Simulation summary

We ran DFT-HSE06 on FeVO4 in Cmcm and found that its calculated energy gap is 3.36 eV. As measured, FeVO4 (P-1) has an optical gap of 2.1 eV.
When Mn2LiP3O10 in No. 11 is calculated with r2SCAN+U, the mean Mn spin magnetic moment including the spin polarization it induces is 5 Bohr magnetons.
When BiCa3Te in No. 64 is calculated with DFT-HSE06, the calculated energy gap is 0.58 eV.
When RhTiSi in No. 62 is calculated with DFT-r2SCAN, the nearest-neighbour bond length d(Rh–Si) is 2.38 Å and the nearest-neighbour bond length d(Ti–Si) is 2.68 Å.
We ran DFT-r2SCAN on Ti2NiPd9 in P4/mmm and found that its calculated energy gap is 0.00 eV.
When MnCo2GaC in P4/mmm is calculated with DFT-r2SCAN, the modulus of the cobalt nuclear quadrupole coupling e²Qq/h is 30.8 MHz, the highest zero-field quadrupole resonance frequency of the Co nuclei is 6.49 MHz, the gallium electric field gradient (Vzz) is 3.25 ×10²¹ V/m², the asymmetry parameter of the electric field gradient at Ga is 0.15, the modulus of the gallium nuclear quadrupole coupling e²Qq/h is 13.4 MHz and the highest zero-field quadrupole resonance frequency of the Ga nuclei is 6.75 MHz.
When Ti5CN4 in No. 71 is calculated with DFT-HSE06, the calculated energy gap is 0.00 eV.
When VCu3Cs2F12 in No. 8 is calculated with r2SCAN+U, the volume per atom is 15.8 Å³ per atom.
When PdLaPO in No. 129 is calculated with DFT-r2SCAN, the DOS at EF is 0.34 per eV per atom.
We ran r2SCAN+rVV10 on LaCsTeS in No. 160 and found that its in-plane (ab) electron effective mass is 0.56 m₀ and its electron effective mass along the c axis is 0.66 m₀.
When C14H22O4 in P21 is calculated with r2SCAN+rVV10, the CBM effective mass is 2.10 m₀.
We ran r2SCAN shifted to the HSE06 gap on CsSeF6 in No. 166 and found that its ordinary refractive index at 589 nm is 1.43 and its nc(589 nm) is 1.40.
When InZrMg2 in No. 123 is calculated with DFT-r2SCAN, the number of 4d electrons per zirconium atom in filled states is 3.6, the band center ε_4d − EF of occupied Zr states is -1.36 eV, the number of 5s electrons per indium atom in filled states is 1.4, the band center ε_5s − EF of occupied In states is -5.86 eV, the number of 5p electrons per indium atom in filled states is 3.0 and the band center ε_5p − EF of occupied In states is -2.32 eV.
We ran DFT-HSE06 on VOF2 in No. 3 and found that its calculated energy gap is 3.75 eV.
When Ni14NbHf in No. 123 is calculated with DFT-r2SCAN, the ΔHf is -0.14 eV/atom.
We ran r2SCAN+U on fredrikssonite (Mg2MnO5B) and found that its bulk elastic modulus is 166 GPa.
We ran DFT-r2SCAN on Zn4AuPd2 in No. 139 and found that its spectral width of the hyperbolic regime is 0.00 eV and its absorptive part ε2 of the interband dielectric function averaged from 800 to 2500 nm is 45.
We ran DFT-r2SCAN on Ag2Au2Al in Cmc21 and found that its DOS at EF is 0.28 per eV per atom.
When IrCo2Pa in No. 123 is calculated with DFT-r2SCAN, the number of 6d electrons per protactinium atom in filled states is 3.5, the band center ε_6d − EF of occupied Pa states is -3.52 eV, the number of 5f electrons per protactinium atom in filled states is 1.8, the band center ε_5f − EF of occupied Pa states is -1.89 eV, the number of 3d electrons per cobalt atom in filled states is 7.8 and the band center ε_3d − EF of occupied Co states is -1.82 eV.
When UCeBr2Cl4 in No. 6 is calculated with r2SCAN+U, the number of 5d electrons per cerium atom in filled states is 1.5, the number of 4f electrons per cerium atom in filled states is 1.2, the cerium 4f band centre (filled states only, valence band top at zero) is -1.28 eV, the number of 6d electrons per uranium atom in filled states is 1.6, the number of 5f electrons per uranium atom in filled states is 3.2 and the uranium 5f band centre (filled states only, valence band top at zero) is -0.10 eV.
We ran r2SCAN shifted to the HSE06 gap on CdGeN2 in Pna21 and found that its index of refraction for a-polarized light (589 nm) is 2.49, its index of refraction along b at a wavelength of 589 nm is 2.51 and its nc(589 nm) is 2.51.
We ran DFT-r2SCAN on RhSrBa2O6 in No. 12 and found that its hole effective mass mh* at 5° from [100] is 5.5 m₀, its b-axis hole mass mh,b is 9.9 m₀ and its hole effective mass at 5° from the normal to the ab plane is 13 m₀.
When Sc2NaF7 in No. 65 is calculated with r2SCAN shifted to the HSE06 gap, the n∞ is 1.46, the high-frequency dielectric constant ε∞ is 2.13, the optical constant n at 589 nm is 1.47, the double refraction at long wavelengths is 0.019, the birefringence at 589 nm is 0.020 and the constringence is 78.
We ran DFT-r2SCAN on Ag3SrGe in No. 129 and found that its ħω_p is 4.11 eV, its RMS Fermi velocity is 5.75 ×10⁵ m/s, its resistivity–mean free path product (ρλ) is 18.6 ×10⁻¹⁶ Ω m², its lowest plasma frequency ωp is 3.39 eV, its maximum Drude plasma frequency is 5.25 eV and its figure of merit ρλ along the optimal transport axis is 12.0 ×10⁻¹⁶ Ω m².